Calculations on MnY2Se4 in Fd-3m with r2SCAN+rVV10 yield a theoretical E_g (direct) of 1.51 eV.